Computed values

Within SG4, rhombohedral niobium disulfide (R3m) is found to have a calculated band gap of 0.00 eV. As measured, NbS2 (2H, P63/mmc) has a band gap of 0 eV (a metal, no gap).

tetragonal PbInLu$_{6}$C$_{2}$ (P4/mmm) (2 + 2 superlattice) was studied in DFT (r2SCAN), where its average DOS within approximately ±0.4 eV of the Fermi level equals 0.276 states/eV per atom.